First-principles data

the reaction SiH3Cl* → SiH3* + Cl* on Si-terminated IrSi(011) (axes b < a < c) precovered with 5.1 F per nm² (1.57 nm² cell) was studied in optB88-vdW//rev-vdW-DF2 (remark: not checked against measurements; it may split as it lands), where its reaction energy (each species adsorbed separately) equals -0.65 eV. Within RPBE//rev-vdW-DF2, the elementary step Mo(NH<sub>3</sub>)P(PF<sub>3</sub>)<sub>4</sub>* → Mo(NH<sub>3</sub>)(PF<sub>3</sub>)<sub>4</sub>* + P* on β-Mo<sub>2</sub>N(001) (Mo/N termination) (remark: this method puts whole depositions too far uphill) is found to have a reaction energy (each species adsorbed separately) of 0.20 eV. Within optB88-vdW//rev-vdW-DF2, the reaction NH3* → NH2* + H* on Ru(10-15) precovered with 1.2 dmbd per nm² (1.69 nm² cell, dmbd: 2,3-dimethylbutadiene) (remark: not checked against measurements) is found to have a reaction energy (each species adsorbed separately) of -0.72 eV. Within rev-vdW-DF2, the elementary step CH<sub>3</sub>C(N)NC* → CH<sub>2</sub>C(N)NC* + H* at the Al/Ru-terminated (110) surface of RuAl (remark: not checked against measurements) is found to have a reaction energy (each species adsorbed separately) of 0.18 eV.